DFT results

When a shorted capacitor of wurtzite AlN (0001) between Ti-ended TiN(111) electrodes (8 cation planes thick, rock-salt TiN strained to fit the film, abrupt single-domain model, with 1 N added for each outermost cation at its top interface, at the bottom electrode) is calculated with PBEsol on r2SCAN+rVV10 geometries (remark: the same calculation in r2SCAN+rVV10 missed its lab check; an electrode reconstructed; includes any change in the interface's bonding), the change in the electron barrier on polarization switching (pointing away from the electrode minus toward it) is -0.36 eV.
When the gas-phase protolysis MoO2(acac)2 + (CH3)3CNH2 → MoO2((CH3)3CNH)(acac) + Hacac (Hacac: acetylacetone (enol), acac: acetylacetonate) is calculated with transition-state theory with Eckart tunneling on ωB97M-V//ωB97X-D3(BJ) (remark: this method missed its lab check on rates), the log10 of the rate constant in cm³ molecule⁻¹ s⁻¹ (100 °C, high-pressure limit) is -18.7, the log10 of the rate constant in cm³ molecule⁻¹ s⁻¹ (200 °C, high-pressure limit) is -18.2, the log10 of the rate constant in cm³ molecule⁻¹ s⁻¹ (300 °C, high-pressure limit) is -17.9 and the log10 of the rate constant in cm³ molecule⁻¹ s⁻¹ (400 °C, high-pressure limit) is -17.6.
We ran DD-PBE0 on HSE06 geometries on Ag at the Si position in 4H-SiC (4H polytype, charge -2, spin 1/2, on the hexagonal site of Si, about C1 symmetry, nucleus: C with 4 Si at 1.87 to 1.90 Å, 6.35 Å from the atom with the most spin) and found that its isotropic ¹³C hyperfine coupling a is 11.1 MHz, its axial ¹³C hyperfine coupling b (A∥ = a + 2b) is 5.50 MHz and its net spin on the atom (in its Voronoi cell) is 0.046 electrons.
When randomly placed Si atoms on Ca sites in CaSi2 [R-3m] (6.1 per 100 lattice sites, or 18% of the Ca sites) is calculated with DFT (PBEsol) (remark: many defects may have changed form on relaxing; not fully relaxed), the density of states at the Fermi level is 0.26 states/(eV atom).
When a Zn atom (bonded to 4 O; 3.99 Å from the defect) at interstitial H (charge -1; as H on metal; nearest metals Zn at 1.6 Å, Ga at 2.1 Å, Ga at 2.4 Å, Zn at 3.0 Å and Zn at 3.1 Å) in amorphous Ga-Zn oxide (Ga:Zn = 1:1) is calculated with LAK on r2SCAN geometries (remark: such values missed their lab check; a learned potential made the glass; usually not the lowest form at this charge), the quadrupole coupling C_Q of ⁶⁷Zn is -22.3 MHz.
When an interstitial W atom in organosilicate glass (SiCOH) with 25% CH2 bridges (charge 0, mean over cells' lowest sites) is calculated with DD-PBE0 on r2SCAN geometries (remark: not checked against measurements; the glass is a bond-switching model; this method may prefer other sites), the solution energy (against a free W atom) is -2.19 eV.
We ran r2SCAN meta-GGA on a complex of an O interstitial and Ti at the Zr position in monoclinic ZrO2 (charge -2) (remark: such values missed their lab check, which had only other elements) and found that its initial-state Zr 3d binding-energy shift from the perfect crystal (one atom 2.1 Å from the defect's centre) is -0.21 eV, its initial-state Zr 3d binding-energy shift from the perfect crystal (one atom 2.3 Å from the defect's centre) is -0.48 eV and its initial-state Zr 3d binding-energy shift from the perfect crystal (one atom 3.7 Å from the defect's centre) is -0.39 eV.
When V_Ge near the GeO2/Ge(001) interface (7.9 Å into the Ge from interface 1, at a site bonded to 4 Ge, Fermi level at the VBM of Ge, against Ge) is calculated with HISS (remark: one site in one model; a nearby site is lower; a lower state of another sort isn't counted; not checked against measurements), the formation energy (charge -4) is 6.52 eV.
When the reaction Mg(C5H5)2(g) → MgC5H5* + C5H5* (dissociative adsorption; MgC5H5 goes to the Ga atom and C5H5 to the N atom) at two bonded surface atoms (bare Ga and bare N) on unpassivated clean GaN(11-20) surface (1.14 nm² cell) is calculated with r2SCAN+rVV10, the zero-point correction to the adsorption energy before reaction is 0.00 eV.
We ran BEEF-vdW on rev-vdW-DF2 geometries on an ordered monolayer of the silanetriol C11H24O3Si (O-H* + R-Si(OH)3 → O-Si(OH)2R* + H2O, R = undec-10-enyl) on β-Si3N4(0001) surface with 6.0 OH/nm² and 6.0 NH/nm² (4 molecules per nm², 2 per cell) (remark: this kind of calculation missed its lab check; such changes were mostly too negative; the silanes aren't cross-linked) and found that its change in work function on coating (the step in the vacuum level, with no band bending) is -1.21 eV.
We ran r2SCAN meta-GGA on the Σ3 (55-1)/(117)[1-10] asymmetric tilt grain boundary in fcc Cu (pulled along its normal at 0 K with the lateral lattice held, 53-site bicrystal 2.5 Å across at its narrowest with boundaries 13 Å apart, 450 eV cutoff, strain counted from the clean bicrystal's length) (remark: not fully relaxed) and found that its radius of the largest void, to the nearest nucleus (at 18% strain) is 3.5 Å and its largest lateral slip between neighbouring atoms (at 18% strain) is 2.2 Å.
When MoS2 (2H, freestanding monolayer, 2% biaxial tension) with F in place of one S atom is calculated with HSE06 hybrid DFT (remark: such values missed their lab check), the transition level above valence band (+1/0) is 0.81 eV, the transition level below conduction band (+1/0) is 0.94 eV, the transition level relative to the vacuum level (+1/0) is -5.47 eV, the transition level above valence band (0/-1) is 1.92 eV, the transition level below conduction band (0/-1) is -0.17 eV and the transition level relative to the vacuum level (0/-1) is -4.35 eV.